We ran DFT (PBEsol) on a neutral Te-on-Sn antisite defect (TeSn) (next to 2 Sb, 2 Se and 2 Te) in ordered Sn₂SbTe₀.₅Se₀.₅ (space group Fmm2) (32 atoms per supercell) and found that its density of states within about 0.4 eV of the Fermi level is 0.432 states/eV per atom. We ran HSE06 hybrid DFT on a Ni substitutional on Ti (NiTi) (15-fold site) in Mn5Si3-type pentatitanium trisilicide (1-in-20 replacement) and found that its density of states within about 0.4 eV of the Fermi level is 0.455 states/eV per atom. When a Rh substitutional on Ti (RhTi) in osbornite (titanium(III) nitride) (1-in-16 replacement) is calculated with optB88-vdW, the density of states within about 0.4 eV of the Fermi level is 0.496 states/eV per atom. When TaMo₃Se₈ (space group Pmm2) is calculated with r2SCAN+rVV10, the density of states within about 0.4 eV of the Fermi level is 0.296 states/eV per atom. When LaScZnIn (space group P4₂/mmc) is calculated with r2SCAN meta-GGA, the density of states within about 0.4 eV of the Fermi level is 0.831 states/eV per atom, the shear modulus (Hill average) is 21.09 GPa, the Young's modulus (Hill average) is 56.23 GPa, the elastic constant C11 is 108.0 GPa, the elastic constant C12 is 17.12 GPa and the elastic constant C13 is 47.50 GPa. When an Al substitutional on Ge (AlGe) (site 2 of 6) in ordered Sn₀.₃Ge₀.₆Si₀.₁ (space group Cm) (1-in-18 replacement) is calculated with DFT (PBEsol), the density of states within about 0.4 eV of the Fermi level is 0.155 states/eV per atom. When Nb₂Cr₃Al (space group R3̄m) is calculated with DFT-LDA, the density of states within about 0.4 eV of the Fermi level is 0.666 states/eV per atom. When CaLaAuGe (space group F-43m) is calculated with vdW-DF-cx, the density of states within about 0.4 eV of the Fermi level is 0.335 states/eV per atom.